formula	symmetry	method	result
Co3RhBi4	P-3m1	r2SCAN+rVV10	volume per atom 20.1 A^3/atom
Si1 Ti8	#15	r²SCAN	highest magnetic moment on any atom 0.47 Bohr magnetons; saturation magnetization 0.00 T; magnitude of the spin polarization at the Fermi level 0.00 %; energy gain of the FM state over the most stable alternative spin configuration -5 meV per magnetic atom
B1 Cr4	#124	r²SCAN	volume per atom 12.6 A^3/atom
B5 O20 Ta3 Ti1 W1	#109	HSE06	HSE06 Young's modulus 437 GPa; shear modulus (HSE06) 174 GPa; B 299 GPa
Gd3 In5 O12	#157	r²SCAN	mass per unit volume 7.29 g/cc; ΔE vs. competing phases 29 meV/atom; E<sub>coh</sub> per atom 5.43 eV per atom
O5 Sr3 Zn2	#68	r²SCAN	formation enthalpy -2.42 eV per atom
C2 Ge3 Ni2 O12	#12	r2SCAN+U	max. AM spin splitting 0.26 eV; mean altermagnetic band splitting 0.053 eV; energy by which the lowest altermagnetic ordering is favored over its best non-AM competitor -0.1 meV per magnetic atom
Mo4CrFe3Pt8	P4/mmm	r²SCAN	magnetic moment per atom 0.44 μB per atom